We ran DD-PBE0 on HSE06 geometries on Mg on B's site in BN (F-43m) (charge 0, spin 1/2, about C3v symmetry) and found that its total spin population on the B atoms is -0.01 electrons, its total spin population on the Mg atoms is 0.03 electrons and its total spin population on the N atoms is 0.99 electrons.
When the B-Ge pair (B_Si–Ge_Si) in 4H-SiC (P63mc) (4H structure, defect charge 0, electron spin 1/2, pair of hexagonal Si lattice sites, roughly C1 symmetry) is calculated with DD-PBE0 on HSE06 geometries, the total spin population on the B atoms is 0.02 electrons, the total spin population on the C atoms is 0.91 electrons, the total spin population on the Ge atoms is 0.00 electrons and the total spin population on the Si atoms is 0.07 electrons.